Computed values

crystal; system; functional; remark; result
alpha-cristobalite SiO2 (101) surface carrying 4.9 × 10¹⁴ single silanols/cm²; "band of the O-C stretch of CH3 bonded to O (mixed with the bend of OH bonded to Hf and Si; the lower in wavenumber of 2 such; one mode per cell) at the reacting site after the step O-Hf(OMe)3* + H2S → O-Hf(OMe)2(SH)* + MeOH (earlier: Hf(OMe)4 monomer binds at O-H and loses OMe as MeOH), cell area 1.6 nm²"; r2SCAN+rVV10; "such values missed their lab check in r2SCAN+rVV10; the product may have lower forms"; band position (harmonic approximation) 1101 cm⁻¹
a free-standing (010) film of 2 cation layers cut from polar orthorhombic (Pca21) HfO2; polar axis c, with 2 H2O taken up on each face per 26 Å² cell; PBEsol on r2SCAN+rVV10 geometries; not checked against measurements; relative energy (references: bulk monoclinic P21/c and free H2O, 0 K) -88.3 meV per cation